{"formula": "stishovite (silica)", "xc": "MACE-MPA-0+D3(BJ) (machine-learned potential)", "ΔE relative to P1 [meV per atom]": 37.83}